Simulation summary

[DFT-LDA] WTi5C6 [C2/m]: a = 13.12 Å, cell length b = 3.019 Å, cell length c = 6.042 Å, calculated density = 7.061 g/cm3, mean nearest-neighbor separation = 2.123 Å, ∠(a, c) of the conventional cell = 103.3 °